Compound  Space group  Case  Theory  Remark  E_f [eV/atom]  experiment
PdAu6Al  P4/mmm  -  r²SCAN  doubtful: it includes the strain energy of another functional's geometry  -0.14  -
orthorhombic Sc₃Pd  Cmcm  -  GGA-PBEsol  -  -0.44  -
hexagonal vanadium digermanide (VGe₂)  P6₂22  -  HSE  -  -0.18  -
TiCu3Al2  P63/mmc  -  HSE  -  -0.24  -
rhombohedral ZrNb₂MoC₄  R3̄m  -  r²SCAN  -  -0.60  -
hexagonal W₃Se₄  P6₃/m  -  GGA-PBEsol  -  -0.15  -
Sc6MgZnN2  R32  -  PET-OMat-S (machine-learned potential)  doubtful  -0.90  -
Ni2In-type CaH2  P63/mmc  started as P63/mmc  r²SCAN  -  -0.61  CaH2 (orthorhombic, Pnma): formation enthalpy -181.5 kJ/mol